compound & case & functional & remark & result \\
\hline
tetragonal magnesium fluoride & Bi substituting for Mg & HSE06 & - & d$_{min}$(Bi–F), q = 0 2.25 Å; distance of the Bi atom from the lattice site, charge 0 0.02 Å; d$_{min}$(Bi–F), q = -1 2.26 Å; distance of the Bi atom from the lattice site, charge -1 0.04 Å; d$_{min}$(Bi–F), q = -2 2.28 Å; distance of the Bi atom from the lattice site, charge -2 0.91 Å \\
surface-fluorinated monoclinic HfO$_{2}$(001) bearing 7.6 bridging fluorine atoms per square nanometer & surface Hf atom (bonded to 4 O and 2 F, and to F of the adsorbate; 0.9 Å below the adsorbate-free surface's top heavy atom) beside intact adsorbed MoF6, θ = 0.95 nm⁻² & r2SCAN ΔSCF on r2SCAN+rVV10 geometries & its lab check passed, but had no case like this; one of several forms of this termination; the surface is metastable, as it has a lower form; partly dissociated, with a bond stretched by over 18%; its calibration, in a metal, may not carry over; at best metastable, as a reacted form is lower; less sure for a transition metal in a compound & BE(Hf 4f7/2) relative to E$_{vac}$ of the surface prior to adsorption (single-line experimental calibration) 22.84 eV \\
aqueous cleavage of the Si-O bond of Si(OH)3-OAs(OH)2 (a cluster model of arsenic-doped oxide) by HF with H3PO4 & reactants plus 3 explicit H2O, preformed etchant complex conc. 1 M, associative mechanism & r2SCAN-D4/SMD//B3LYP-D4 & this method missed its lab check & Gibbs free energy of the reactant complex relative to the separated reactants at 25 °C 1.7 kJ/mol; Gibbs free energy of the first transition state (Si-F bond formation and H transfer) relative to the separated reactants at 25 °C 39.6 kJ/mol; relative free energy ΔG of the adduct IM1 at 25 °C (separated reactants taken as zero) 9.2 kJ/mol; Gibbs free energy of the second transition state (H transfer) relative to the separated reactants at 25 °C 12.5 kJ/mol; Gibbs free energy of the second intermediate (adduct) relative to the separated reactants at 25 °C 19.1 kJ/mol; Gibbs free energy of TS3 (Si-O bond cleavage) relative to the separated reactants at 25 °C 28.0 kJ/mol \\
a-In-Zn-O (cation ratio In:Zn = 5:1) & O atom (bonded to 4 In; 3.46 Å from the defect) at an O vacancy (charge +2; the missing O was bonded to 3 In; nearest metals In at 2.3 Å, In at 2.5 Å, In at 2.8 Å, In at 3.2 Å and In at 3.2 Å) & HSE06 on r2SCAN geometries & such values missed their lab check; a learned potential made the glass & ¹⁷O quadrupole coupling constant (C_Q) 1.51 MHz \\
reaction AlH(CH3)2* → Al(CH3)2* + H* on Al-terminated γ-TiAl(110) precovered with 4.4 N(CH3)2 per nm² & 1.37 nm² surface supercell & optB88-vdW//rev-vdW-DF2 & the same calculation in rev-vdW-DF2 missed its lab check on clean surfaces' barriers; the layer rearranges into a higher form than its reference, and a lower one may exist; an adsorbed state may be short-lived & activation energy (E$_{a}$) relative to the adsorbed reactant state 0.04 eV \\
gaseous Ta(NtBu)F3 & name: (tert-butylimido)trifluorotantalum & G0W0@ωB97X-D3(BJ)//ωB97X-D3(BJ) & not checked against measurements & binding energy of the occupied level numbered 7 from the HOMO, degenerate sets counted once 15.3 eV; binding energy of the occupied level numbered 8 from the HOMO, degenerate sets counted once 15.5 eV; binding energy of the occupied level numbered 9 from the HOMO, degenerate sets counted once 15.9 eV; binding energy of the occupied level numbered 10 from the HOMO, degenerate sets counted once 16.1 eV; binding energy of the occupied level numbered 11 from the HOMO, degenerate sets counted once 16.4 eV; binding energy of the occupied level numbered 12 from the HOMO, degenerate sets counted once 18.1 eV \\
CH$_{3}$O-precovered (8.6 nm⁻²), Al-terminated Al$_{3}$Ta(110) with adsorbed Al(C$_{2}$H$_{5}$)$_{3}$ & 1.4 nm² surface supercell & RPBE//rev-vdW-DF2 & the same calculation in rev-vdW-DF2 missed its lab check on clean surfaces; the layer has a lower arrangement that the search missed & adsorption energy E$_{ads}$ (negative = bound) 0.37 eV \\
substitutional nitrogen (N_O) with additional hydrogen near the a-Al$_{2}$O$_{3}$/a-InGaZn$_{4}$O$_{7}$ heterointerface & 6.4 Å into the a-InGaZn$_{4}$O$_{7}$ from interface 1 & r²SCAN & one site in one model; the glass itself may hold the carrier; includes a wider rearrangement of the stack; the same calculation in HSE06 missed its lab check & (+5/+3) charge transition level above the a-InGaZn$_{4}$O$_{7}$ VBM 0.23 eV; (+3/0) charge transition level above the a-InGaZn$_{4}$O$_{7}$ VBM 0.38 eV \\